Relaxed structures from a DFT study of interstitial H near the interface of ZrO2/SiO2 on Si(001)

They can include metastable forms and reference structures, such as a clean host or a free molecule. Learned potentials proposed many of the starting structures, and made any amorphous part.

A periodic cell (H9O260Si244Zr66, charge -1), relaxed in HSE06:
579
Lattice="10.8885 10.8885 0 -10.8885 10.8885 0 1.0815 -0.3679 38.1182" pbc="T T T"
O -2.559 8.099 0.241
O -8.025 13.601 0.185
O 2.863 13.6 0.184
O -2.559 18.989 0.242
Si -1.419 9.255 0.287
Si -6.849 14.726 0.306
Si 4.039 14.725 0.305
Si -1.419 20.144 0.287
Si 1.603 1.715 0.438
Si 2.01 7.039 0.385
Si 1.603 12.602 0.435
Si 2.012 17.928 0.387
Si -3.681 6.962 0.518
Si -6.776 9.377 0.455
Si 4.112 9.376 0.455
Si -3.68 17.85 0.518
Si -1.705 3.56 0.645
Si -3.377 12.672 0.592
Si 7.511 12.671 0.595
Si -1.705 14.449 0.643
Si 0.251 8.134 1.567
Si -8.055 10.93 1.647
Si 2.833 10.93 1.646
Si 0.251 19.022 1.567
Si 3.029 5.447 1.734
Si -2.404 10.892 1.736
Si 8.485 10.892 1.738
Si -5.21 13.655 1.681
Si 5.678 13.655 1.682
Si 3.03 16.335 1.734
Si -2.576 5.372 1.825
Si -5.247 8.18 1.774
Si 5.641 8.179 1.774
Si -2.575 16.261 1.825
Si 0.108 2.746 1.877
Si 0.109 13.634 1.875
Si -1.096 6.781 3.017
Si -9.355 9.519 3.021
Si 1.533 9.519 3.021
Si -6.611 12.255 3.002
Si 4.277 12.254 3.002
Si -1.096 17.669 3.017
Si 1.565 4.145 3.088
Si -6.545 6.785 3.146
Si 4.343 6.785 3.147
Si -3.849 9.559 3.071
Si 7.039 9.558 3.072
Si 1.566 15.032 3.087
Si -1.101 1.278 3.214
Si -3.96 4.093 3.182
Si -1.1 12.166 3.212
Si -3.96 14.981 3.181
Si -7.972 8.175 4.408
Si -2.478 8.151 4.393
Si 2.915 8.176 4.408
Si -5.254 10.902 4.407
Si 5.634 10.902 4.407
Si -7.956 13.615 4.399
Si 2.933 13.615 4.4
Si -2.478 19.039 4.392
Si -2.536 2.694 4.46
Si 0.217 5.474 4.46
Si -10.629 10.821 4.517
Si 0.259 10.821 4.516
Si -2.534 13.581 4.457
Si 0.218 16.362 4.46
Si -5.244 5.453 4.558
Si -5.244 16.341 4.557
Si -1.152 4.078 5.794
Si 4.255 4.067 5.826
Si -3.828 6.821 5.824
Si 1.571 6.831 5.802
Si -6.598 9.529 5.782
Si -1.148 9.483 5.818
Si 4.289 9.529 5.783
Si -9.278 12.246 5.807
Si -3.901 12.237 5.802
Si 1.609 12.246 5.807
Si 6.985 12.238 5.804
Si -1.151 14.965 5.793
Si 4.254 14.956 5.826
Si -3.828 17.709 5.824
Si 1.572 17.718 5.801
Si -1.148 20.37 5.818
Si -2.522 10.87 7.138
Si 8.367 10.87 7.136
Si 0.218 2.714 7.153
Si -2.493 5.435 7.186
Si 2.913 5.458 7.158
Si 0.21 8.144 7.188
Si -5.223 8.177 7.16
Si 5.665 8.177 7.159
Si -7.932 10.892 7.18
Si 2.954 10.893 7.181
Si -5.246 13.603 7.161
Si 0.217 13.602 7.154
Si 5.64 13.604 7.164
Si -2.492 16.321 7.184
Si 2.912 16.346 7.16
Si 0.211 19.03 7.187
Si -1.168 1.347 8.496
Si -3.886 4.069 8.52
Si 1.564 4.1 8.513
Si -6.59 6.796 8.513
Si 4.299 6.796 8.513
Si -9.312 9.514 8.518
Si -3.857 9.53 8.527
Si 1.574 9.516 8.52
Si 7.03 9.531 8.525
Si -1.17 12.236 8.498
Si -6.568 12.251 8.545
Si 4.314 12.254 8.547
Si -3.886 14.956 8.519
Si 1.563 14.988 8.514
Si -1.142 6.793 8.56
Si -1.141 17.678 8.558
Si 11.063 10.853 9.847
Si 2.961 2.771 9.858
Si -5.237 5.432 9.886
Si 0.212 5.428 9.909
Si 5.652 5.432 9.884
Si -7.932 8.168 9.881
Si -2.52 8.159 9.908
Si 2.956 8.168 9.88
Si 8.37 8.158 9.9
Si -5.19 10.896 9.896
Si 0.17 10.854 9.852
Si 5.696 10.899 9.892
Si -2.539 13.582 9.878
Si 8.353 13.582 9.876
Si 2.954 13.659 9.865
Si 0.212 16.314 9.912
Si 1.572 1.362 11.089
Si 1.559 12.254 11.099
Si -1.2 4.07 11.22
Si 1.59 6.807 11.239
Si 6.991 6.799 11.246
Si -6.527 9.516 11.225
Si 4.358 9.521 11.222
Si -1.206 14.959 11.223
Si 1.59 17.695 11.241
Si 4.322 4.091 11.296
Si -3.898 6.795 11.251
Si -1.18 9.524 11.29
Si 9.712 9.52 11.281
Si -3.86 12.234 11.314
Si 7.029 12.235 11.308
Si 4.32 14.981 11.298
Si 0.188 2.641 12.444
Si -7.915 10.959 12.425
Si 2.968 10.961 12.425
Si 0.166 13.526 12.461
Si -2.551 5.437 12.61
Si 2.971 5.506 12.63
Si 0.224 8.156 12.6
Si -2.553 16.334 12.608
Si 2.97 16.395 12.634
Si 0.224 19.046 12.601
Si -5.205 8.16 12.664
Si 5.686 8.167 12.657
Si -2.557 10.835 12.725
Si 8.336 10.832 12.708
Si -5.209 13.605 12.69
Si 5.684 13.608 12.686
Si 1.54 4.028 13.726
Si 1.526 14.922 13.723
Si -9.211 9.586 13.764
Si 1.67 9.59 13.765
Si 4.278 12.196 13.948
Si 9.802 12.188 13.922
Si -1.154 6.8 13.95
Si -6.609 12.187 13.957
Si -1.11 12.197 13.963
Si -1.157 17.693 13.955
Si -6.63 6.904 14.089
Si 4.257 6.913 14.076
Si -3.878 14.995 14.067
Si 7.016 14.985 14.075
Si -3.882 9.462 14.177
Si 7.012 9.468 14.17
Si 2.623 2.508 15.099
Si 0.049 5.16 15.083
Si 2.617 13.404 15.085
Si 0.044 16.054 15.091
Si 0.565 0.167 15.175
Si -2.141 2.921 15.206
Si 3.291 8.777 15.239
Si 5.108 10.399 15.244
Si 0.564 11.059 15.184
Si -2.17 13.836 15.242
Si -7.607 8.764 15.251
Si -5.787 10.388 15.26
Si -5.028 5.752 15.368
Si 5.851 5.759 15.355
Si -2.635 7.834 15.492
Si 8.246 7.837 15.495
O 1.56 1.382 15.611
O 1.563 12.274 15.607
O -1.038 4.054 15.669
O -1.049 14.958 15.687
O -3.807 6.747 15.781
O 7.066 6.757 15.786
H 0.835 5.782 16.169
H 0.83 16.675 16.177
O 3.032 3.312 16.445
O 3.021 14.223 16.424
O 8.259 12.99 16.534
O 0.335 10.246 16.588
H 5.388 10.824 16.645
O -2.71 13.083 16.585
O 0.315 21.131 16.574
O 2.527 8.68 16.715
H -5.503 10.821 16.656
O 2.485 19.545 16.706
O 5.119 5.416 16.766
O 5.139 16.305 16.785
O -1.954 8.1 16.966
O -1.979 18.988 16.977
Si 1.308 9.367 17.564
Si 1.289 20.262 17.561
O 6.445 14.323 17.722
O -4.412 14.458 17.93
Si 2.567 3.389 17.996
O -0.847 5.923 18.002
Si 7.859 13.572 17.994
Si 2.576 14.272 17.98
O -0.836 16.836 18.034
O 1.048 3.993 18.104
Si -3.022 13.639 18.079
O 1.076 14.91 18.13
Si 5.345 15.44 18.131
Si 5.308 4.657 18.175
Si -1.075 7.511 18.212
O 0.372 8.231 18.219
Si -1.101 18.421 18.236
O 0.333 19.161 18.251
O -1.709 3.51 18.48
O -1.657 14.414 18.523
O 2.626 1.919 18.629
O 2.612 12.781 18.57
O 3.849 15.043 18.646
O 3.815 4.212 18.656
Si -0.415 4.501 18.667
O -8.923 10.284 18.707
O 1.955 10.262 18.742
Si -0.38 15.422 18.699
O 7.454 12.43 19.036
O -3.402 12.475 19.098
H -5.427 7.907 19.327
O -4.818 5.296 19.353
O 5.924 5.575 19.356
O -1.814 7.769 19.648
Si -8.861 11.654 19.574
Si 2.035 11.661 19.562
O -1.882 18.664 19.659
O 0.512 1.23 19.94
O 0.533 12.152 19.949
O 6.617 10.129 20.04
O -4.28 10.225 20.146
O -0.216 4.725 20.24
Si 7.504 11.472 20.326
O -0.179 15.652 20.274
Si -3.375 11.53 20.404
O 9.085 11.149 20.532
O -1.789 11.19 20.591
Si -4.512 5.039 20.911
O -8.016 11.488 20.926
O 2.919 11.527 20.9
Si -4.52 16.116 20.879
Zr -4.996 8.589 20.972
Si -0.524 1.017 21.138
O -3.074 15.464 21.147
Si -0.499 11.948 21.154
O -3.067 4.43 21.25
Si -1.732 7.984 21.259
Si -1.686 18.915 21.26
Zr 5.969 8.842 21.377
O 5.249 14.93 21.542
O -5.62 15.102 21.528
O -4.6 6.515 21.573
O 6.365 6.7 21.57
O -0.473 19.826 21.606
O 3.223 5.801 21.748
O 7.038 12.138 21.712
O -0.633 8.982 21.757
O -3.824 12.226 21.78
O 3.357 16.705 21.778
Zr -1.158 4.464 21.902
O 4.12 8.265 21.917
O -3.16 8.465 21.928
Zr -1.181 15.392 21.897
O -0.847 2.41 21.96
O -0.845 13.336 21.981
O -1.577 6.576 22.102
O -6.665 8.324 22.106
O 7.866 8.618 22.071
O -1.58 17.509 22.12
O 1.528 7.746 22.219
O 1.624 18.623 22.228
O 2.865 3.181 22.253
Si 3.877 4.419 22.29
O 2.789 14.101 22.258
Si 3.888 15.268 22.307
Si 2.995 7.233 22.448
O 0.194 11.209 22.42
O 10.996 11.156 22.427
Si 3.078 18.114 22.506
O 5.384 10.3 22.671
O -5.887 10.673 22.765
Zr -7.662 11.915 22.832
Zr 3.095 11.958 22.829
O 0.402 4.819 23.235
Zr 0.663 9.258 23.215
O 0.383 15.731 23.245
Zr 0.699 20.126 23.202
Zr -3.35 6.653 23.365
Zr 7.579 6.69 23.408
O 2.579 10.001 23.362
O -8.358 10.004 23.46
Zr -4.425 11.838 23.628
Zr 6.568 11.784 23.614
O 4.843 12.835 23.677
O 1.603 1.825 23.829
O -6.026 13.05 23.796
O 3.821 4.688 23.933
O 1.589 12.738 23.856
O -4.427 15.971 23.936
Zr -0.438 1.553 24.047
O -2.035 4.888 24.021
O -4.426 5.026 23.957
O 3.85 15.483 23.96
O -2.045 15.817 24.021
O 3.324 7.276 24.118
O 5.871 7.668 24.125
Zr -0.478 12.473 24.065
O 8.409 12.906 24.1
O -2.477 12.967 24.135
Zr 1.856 3.823 24.245
O -4.993 7.608 24.196
Zr -6.403 9.26 24.183
Zr 4.413 9.254 24.24
O 3.353 18.093 24.164
Zr 1.836 14.753 24.271
Zr -0.477 6.045 24.814
O 0.558 7.865 24.771
O -0.264 10.656 24.849
Zr -0.47 16.943 24.845
O 0.575 18.735 24.763
O -2.183 7.453 24.851
O -4.592 10.167 24.904
O 10.626 10.638 24.861
O -2.168 18.374 24.883
O 6.223 10.197 24.994
Zr 5.023 5.987 25.09
Zr 7.521 14.533 25.147
Zr -3.385 14.557 25.133
Zr 5.035 16.843 25.118
O 3.7 11.219 25.21
O -7.133 11.283 25.246
O 0.101 3.102 25.359
O 0.098 14 25.371
O 1.361 5.516 25.558
O 6.563 12.608 25.622
O 1.371 16.399 25.576
O -4.322 12.59 25.673
Zr 4.525 13.116 25.82
Zr -6.358 13.152 25.901
O 2.694 3.072 26.015
O 2.702 13.934 26.014
Zr 2.122 7.335 26.124
O -7.187 8.81 26.101
O 3.703 8.784 26.146
O 5.589 14.923 26.085
O -5.291 14.971 26.058
Zr 2.153 18.241 26.122
O -4.193 6.292 26.48
O 6.692 6.321 26.458
O 3.743 6.061 26.63
O -2.292 9.78 26.628
O 8.598 9.793 26.648
O -1.123 6.029 26.699
O -1.123 16.914 26.718
O 3.752 16.95 26.652
Zr -4.083 10.692 26.823
Zr -2.594 7.601 26.857
Zr 8.295 7.613 26.893
Zr -0.377 10.441 26.911
Zr 10.524 10.45 26.912
Zr 6.805 10.682 26.868
O 1.469 0.812 27.01
O 1.277 9.152 27.008
Zr -7.851 10.491 27.017
Zr 3.024 10.488 27.041
O 1.467 11.694 27.013
O -2.906 14.662 27.042
O 1.28 20.039 27.008
O -2.902 3.769 27.056
O -0.958 1.488 27.178
Zr 0.926 2.754 27.247
O -0.957 12.371 27.167
Zr 0.933 13.639 27.268
O -6.16 11.777 27.514
O 4.707 11.816 27.471
O -4.429 8.882 27.686
O 6.485 8.863 27.705
Zr -4.39 4.933 28.033
Zr -4.4 15.817 28.004
O -0.91 7.968 28.126
O -0.914 18.849 28.147
O 1.879 6.886 28.188
O 1.897 17.791 28.191
O -0.502 3.951 28.335
O -3.612 12.015 28.313
O 7.258 12.053 28.309
O -0.508 14.832 28.339
O 2.237 3.781 28.462
Zr -2.013 13.393 28.533
Zr 8.888 13.402 28.548
O 2.241 14.683 28.462
Zr 3.34 5.488 28.622
O -5.977 14.536 28.551
O 4.905 14.584 28.628
Zr 3.355 16.392 28.641
O -2.858 6.2 28.685
O -2.87 17.086 28.682
Zr -0.931 5.904 28.864
Zr -0.94 16.784 28.882
O -5.686 6.423 28.997
O 5.192 6.401 28.985
O -8.079 9.694 29.013
O 2.791 9.693 29.024
O -0.269 10.359 29.018
O 10.625 10.354 29.023
Zr 0.826 8.541 29.123
Zr 0.838 19.425 29.121
Zr -5.284 12.75 29.35
Zr 5.598 12.789 29.349
Zr 5.775 8.337 29.539
Zr -5.112 8.364 29.531
O 0.894 12.788 29.536
O 0.879 1.9 29.552
O -3.603 14.353 29.56
O 7.295 14.362 29.573
O 5.398 10.502 29.808
O -5.481 10.522 29.855
O -7.17 12.413 30.049
O 3.724 12.412 30.047
O 0.149 6.983 30.262
O 0.157 17.867 30.266
Zr 2.342 2.979 30.36
O -1.65 12.763 30.432
O 9.23 12.751 30.443
Zr 2.347 13.875 30.357
O 2.882 5.122 30.519
O -3.507 8.252 30.544
O 2.871 16.017 30.53
O 7.378 8.24 30.553
Zr -7.296 10.374 30.68
Zr 3.606 10.373 30.676
Zr -0.007 11.395 30.746
Zr 10.881 11.387 30.75
O -1.341 15.533 30.95
O -1.34 4.636 30.951
O 0.922 9.385 31.042
O 0.941 20.27 31.042
O -6.454 8.501 31.074
O 4.44 8.498 31.077
O -5.041 13.392 31.426
O 5.852 13.384 31.428
Zr -2.975 14.145 31.558
Zr 7.921 14.141 31.571
O 1.946 0.88 31.79
O 1.946 11.769 31.783
O 1.072 3.708 31.859
O 1.07 14.591 31.854
Si -3.179 8.44 32.111
Si 7.712 8.437 32.118
O 3.525 3.416 32.232
Si -0.299 4.511 32.163
O 3.529 14.304 32.228
Si -0.299 15.398 32.162
O -3.807 4.943 32.278
Zr 0.271 7.906 32.314
O -3.807 15.836 32.274
Zr 0.279 18.792 32.313
O 2.424 7.234 32.436
O -1.715 7.892 32.375
O 2.424 18.121 32.44
O -1.71 18.781 32.376
O -3.432 9.981 32.508
O 7.457 9.979 32.507
O -1.01 10.991 32.455
O 9.88 10.983 32.462
Zr 2.526 5.205 32.631
Zr 2.526 16.092 32.636
Si -6.057 13.503 32.693
Si 4.833 13.5 32.693
O 0.349 5.847 32.783
O -3.054 12.624 32.818
O 7.835 12.62 32.831
O 0.351 16.732 32.784
O -4.359 7.608 32.942
O -7.684 9.862 32.888
O 3.204 9.862 32.881
O 6.533 7.608 32.951
Zr -6.81 7.984 33.145
Si -2.475 11.156 33.108
Si 8.415 11.151 33.113
O -6.642 12.035 33.085
O 4.246 12.032 33.079
O 4.756 5.972 33.161
Zr 4.076 7.983 33.15
Si -8.147 11.387 33.171
Si 2.739 11.386 33.165
O 4.755 16.859 33.161
O -1.075 3.611 33.303
Si -4.491 5.963 33.289
Si 6.399 5.962 33.291
O -1.075 14.5 33.301
O -5.458 14.205 34.042
O 5.431 14.2 34.042
O 0.297 8.721 34.131
O 0.3 19.608 34.13
O 1.924 0.798 34.499
O 1.924 11.685 34.494
O 2.434 5.234 34.595
O 2.436 16.12 34.601
O -3.683 5.856 34.704
O -2.614 10.975 34.733
O 8.274 10.967 34.738
O -3.68 16.738 34.705
Si -0.879 3.447 34.949
Si -0.878 14.336 34.947
O 3.42 7.639 35.011
O 3.425 18.526 35.009
O 0.64 2.891 35.317
O 0.64 13.777 35.315
O 3.497 2.53 35.546
O -1.249 4.911 35.519
O -1.621 7.464 35.456
O -2.069 13.4 35.47
O 3.498 13.414 35.544
O 8.821 13.395 35.471
O -1.243 15.8 35.519
O -1.619 18.351 35.455
Si 1.969 1.947 35.647
Si 2.449 6.475 35.626
Si -0.131 8.141 35.563
Si 1.969 12.832 35.645
Si -5.768 13.68 35.565
Si 5.121 13.676 35.566
Si 2.454 17.365 35.627
Si -0.128 19.029 35.563
Si -2.397 6.062 35.68
O -4.668 12.469 35.711
O 6.22 12.465 35.712
Si -2.393 16.949 35.68
Si -3.058 12.142 35.753
Si 7.831 12.138 35.755
O 0.947 6.997 35.932
O 0.951 17.888 35.934
O -0.084 9.213 36.815
O -5.447 14.672 36.826
O 5.442 14.669 36.825
O -0.084 20.102 36.815
O 1.889 1.237 37.105
O 2.877 5.901 37.09
O 1.889 12.122 37.102
O 2.881 16.791 37.091
O -3.028 6.003 37.177
O -3.026 16.89 37.177
O -2.73 11.677 37.257
O 8.158 11.676 37.261
H -0.142 3.622 37.437
H -5.045 9.584 37.365
H 5.843 9.583 37.365
H -0.142 14.511 37.436
O -6.778 7.881 38.101
O 4.11 7.879 38.099
